First-principles data

| Formula | Symmetry | System | Theory | Remark | Surface energy per unit area [J m⁻²] |
|---|---|---|---|---|---|
| tetragonal zirconium platinum silicide ZrPt7Si2 | #139 | (100) slab, 7.9 Å film | PBEsol | - | 2.2 |
| NaAlSe2 | C2/c | (010) surface, 4.4 Å film | HSE06 | - | 0.1 |
| rhombohedral Zr2Nb2CN3 | #160 | (11-20) slab, 4.8 Å film | r²SCAN+D3(BJ)-ATM | - | 3.1 |
| Zr5NiZn4 | P4/mmm | (110) surface, 9.2 Å film | r²SCAN+rVV10 | - | 2.0 |
| monoclinic lanthanum cobalt nitride La6Co2N | #12 | (010) slab, 3.8 Å film | SevenNet-0 (machine-learned potential) | - | 0.4 |
| CsNaPo | P4/nmm | (100) surface, 8.0 Å film | LDA | - | 0.4 |
| K2HgSnSe4 | I-42m | (001) surface, 10.4 Å film | PET-MAD-S 1.6+D3(BJ) (machine-learned potential) | - | 0.8 |
| trigonal rubidium lithium cobalt chloride Rb2LiCoCl6 | #164 | (11-20) slab, 6.8 Å film | r2SCAN | - | 0.2 |
| monoclinic ordered GaP0.5As0.5 | #11 | (010) slab, 13.7 Å film | PET-OMAD-S (machine-learned potential) | - | 0.8 |
| orthorhombic palladium nickel boride PdNi2B | #63 | (001) slab, 13.3 Å film | HSE06 | doubtful: it includes the strain energy of another functional's geometry | 1.9 |
| tetragonal hafnium tantalum nitride HfTa2N | #129 | (100) slab, 4.9 Å film | HSE06 | doubtful: it includes the strain energy of another functional's geometry | 2.7 |
| orthorhombic SrNbO3 | - | (100) slab, 5.7 Å film | r2SCAN | - | 1.3 |
| orthorhombic calcium gold tin nitride Ca4AuSnN2 | #38 | (010) slab, 5.2 Å film | r2SCAN | - | 1.2 |
| tetragonal cesium cadmium arsenide CsCdAs | #129 | (100) slab, 11.5 Å film | LDA | doubtful: it includes the strain energy of another functional's geometry | 0.5 |
| scheelite-type scandium vanadate | #88 | (001) slab, 7.9 Å film | r2SCAN | - | 0.7 |
| CrIr5 | Cmmm | (010) surface, 11.4 Å film | HSE06 | doubtful: it includes the strain energy of another functional's geometry | 3.2 |
| tetragonal barium silver gallium germanide BaAgGaGe2 | #119 | (100) slab, 9.2 Å film | HSE06 | doubtful: it includes the strain energy of another functional's geometry | 0.6 |
| tetragonal Sc5SiSe4 | #87 | (100) slab, 4.3 Å film | HSE06 | doubtful: it includes the strain energy of another functional's geometry | 0.9 |
| hexagonal Pd2AsTe | #187 | (11-20) slab, 4.0 Å film | PBEsol | - | 0.5 |
| IrRh2Ni2Al5 | P4/mmm | (110) surface, 8.3 Å film | PBEsol | - | 1.9 |
| orthorhombic hafnium molybdenum platinum silicide Hf2MoPtSi2 | #26 | (110) slab, 10.1 Å film | r²SCAN+SOC | - | 2.5 |
| tetragonal CaMnAsH | #129 | (100) slab, 3.8 Å film | HSE06 | doubtful: it includes the strain energy of another functional's geometry | 0.8 |
| monoclinic intermetallic Y2Pt2In3 | #12 | (001) slab, 13.6 Å film | r2SCAN | - | 1.1 |
| BaGaAl | P-6m2 | (11-20) surface, 17.7 Å film | vdW-DF-C09 | doubtful: it includes the strain energy of another functional's geometry | 1.1 |